* reaction Mo(cyclo[CCHCHCHCH])CpCl2* → MoCpCl2* + cyclo[CCHCHCHCH]* on Mo(110): harmonic transition-state theory on RPBE//rev-vdW-DF2 log10 kf(200 °C) in s⁻¹ 2.7, log10 kf(300 °C) in s⁻¹ 4.5, log10 kf(400 °C) in s⁻¹ 5.7, log10 of the reverse reaction rate per site in s⁻¹ at unit coverages and 300 °C 5.0
* ring-opening step cyclo[CCCHCH(O)CHCH]* -> CCHCH(O)CHCHC* on the Ru(10-15) surface: harmonic transition-state theory on rev-vdW-DF2 (remark: this method missed its lab check on barriers) log10 kf(200 °C) in s⁻¹ 4.7, log10 kf(300 °C) in s⁻¹ 6.2, log10 kf(400 °C) in s⁻¹ 7.2, log₁₀ of the backward rate constant kb (s⁻¹) at 300 °C 4.9